According to r2SCAN+rVV10, C8H22N2O7 (P2_1, monoclinic) has a ΔEf of -0.6 eV per atom.

According to r²SCAN, Zr2AgC (Cmcm, orthorhombic) has a ΔEf of -0.6 eV per atom.

According to r²SCAN, MgNiZn2 (I4/mmm, tetragonal) has a ΔEf of -0.2 eV per atom.

At the r²SCAN level, eta-carbide Mo3Ni3C shows a ΔEf of 0.0 eV per atom.

According to r2SCAN+rVV10, C9H16N2O4S (P2_1, monoclinic) has a ΔEf of -0.4 eV per atom.

At the r²SCAN level, GdTa3O9 (P-1, triclinic) shows a ΔEf of -3.3 eV per atom.

According to r²SCAN, La6Mg23Ir (Fm-3m, cubic) has a ΔEf of -0.2 eV per atom.

At the r²SCAN level, Zr3Zn (Pm-3n, cubic) shows a ΔEf of -0.1 eV per atom.

At the r²SCAN level, Nb2VPd9 (P4/mmm, tetragonal) shows a ΔEf of -0.3 eV per atom.

According to r²SCAN, V2WRu9 (R3m, rhombohedral) has a ΔEf of -0.1 eV per atom.

According to r²SCAN, AgAuGa4 (P4/mmm, tetragonal) has a ΔEf of -0.1 eV per atom.

At the r²SCAN level, MgZn5Ga6 (P2/m, monoclinic) shows a ΔEf of 0.1 eV per atom.